DFT results

tetragonal SnMoSe4 (tin molybdenum selenide) (I-4) was studied in DFT (PBEsol), where its heat of formation equals -0.16 eV atom⁻¹.
Heusler Cu2GaSc (Fm-3m) was studied in DFT (PBEsol), where its B0 equals 120 GPa.
zircon-type yttrium arsenate (I4_1/amd) was studied in DFT (PBEsol), where its arithmetic mean of the Voigt and Reuss shear moduli equals 56.63 GPa, its Young's modulus (Voigt–Reuss–Hill average) equals 149.3 GPa, its C11 equals 240.4 GPa, its C12 equals 43.35 GPa and its C13 equals 93.33 GPa.
trigonal LN (under 16 GPa pressure) was studied in PET-OMAD-S (machine-learned potential), where its C44 equals 88.26 GPa, its Hill-averaged Poisson ratio equals 0.290, its longitudinal sound speed in the polycrystalline material equals 7.302 km s⁻¹, its transverse wave speed cT in a polycrystalline solid equals 3.968 km s⁻¹ and its θD from the mean sound velocity equals 625.0 K. In experiments on LiNbO3 (R3c) at ambient pressure, the C44 is 60 GPa (single crystal), the longitudinal speed of sound is 6570 m/s, or 6.57 km/s, the transverse speed of sound is 3600 m/s (single crystal, quasi-shear wave, about 5 deg from Z axis in Y-Z plane) and the Debye temperature is 503 K (diffraction, niobium-rich crystal, X-ray Debye-Waller factor). In experiments on LiNbO3 (trigonal, R3c) at ambient pressure, the Poisson's ratio is 0.258 (single crystal, 293 K, Hill average of single-crystal constants, adiabatic, resonance).